First-principles data

Formula, System, Method, Remark, Result
gaseous YHCl2⁻, "doublet, anion of: dichlorohydridoyttrium", ωB97X-D3(BJ), -, charge on the Y atom from Hirshfeld population analysis (HPA) 0.10 e; charge on the H atom from Hirshfeld population analysis (HPA) -0.29 e; Hirshfeld charge on each Cl atom -0.40 e; Hirshfeld atomic spin population of yttrium 0.95; Hirshfeld atomic spin population of hydrogen 0.02; integrated spin density on each Cl atom (Hirshfeld partitioning) 0.02
gaseous Y(SH)⁺, "doublet, cation of: (sulfanyl)yttrium", ωB97X-D3(BJ), -, charge on the Y atom from Hirshfeld population analysis (HPA) 1.08 e; Hirshfeld charge on the SH ligand -0.08 e; Hirshfeld atomic spin population of yttrium 0.97; Hirshfeld spin population on the sulfanyl ligand 0.03
gaseous Y(EtCp)3⁻, "doublet, anion of: tris(ethylcyclopentadienyl)yttrium", ωB97X-D3(BJ), more diffuse functions might bind the anion more, charge on the Y atom from Hirshfeld population analysis (HPA) 0.39 e; Hirshfeld charge on each ethylcyclopentadienyl ligand -0.46 e; Hirshfeld atomic spin population of yttrium 0.57; Hirshfeld spin population on each ethylcyclopentadienyl ligand 0.14
gaseous YI⁻, "doublet, anion of: yttrium monoiodide", ωB97X-D3(BJ), -, charge on the Y atom from Hirshfeld population analysis (HPA) -0.56 e; charge on the I atom from Hirshfeld population analysis (HPA) -0.44 e; Hirshfeld atomic spin population of yttrium 0.98; Hirshfeld atomic spin population of iodine 0.02
gaseous YH(NHMe)2⁺, "doublet, cation of: hydridobis(methylamido)yttrium", ωB97X-D3(BJ), -, charge on the Y atom from Hirshfeld population analysis (HPA) 1.00 e; Hirshfeld net atomic charge of the lone H substituent at the central Y -0.24 e; least positive Hirshfeld charge on one methylamido ligand -0.10 e; most positive Hirshfeld charge on one methylamido ligand 0.34 e; Hirshfeld atomic spin population of yttrium 0.01; Hirshfeld spin population on the terminal H atom bonded to the central Y 0.00
gaseous Y(MeCp)⁻, "doublet, anion of: (methylcyclopentadienyl)yttrium", ωB97X-D3(BJ), -, charge on the Y atom from Hirshfeld population analysis (HPA) -0.44 e; MeCp Hirshfeld charge -0.56 e; Hirshfeld atomic spin population of yttrium 0.74; Hirshfeld spin population of the methylcyclopentadienyl group 0.27
gaseous YCl2(OiPr), name: dichloro(isopropoxo)yttrium, ωB97X-D3(BJ), -, charge on the Y atom from Hirshfeld population analysis (HPA) 0.89 e; Hirshfeld charge on each Cl atom -0.33 e; Hirshfeld charge q(OiPr) -0.24 e
gaseous Y(EtCp)⁺, "doublet, rearranged, cation of: (ethylcyclopentadienyl)yttrium", ωB97X-D3(BJ), -, charge on the Y atom from Hirshfeld population analysis (HPA) 0.77 e; Hirshfeld atomic spin population of yttrium 0.84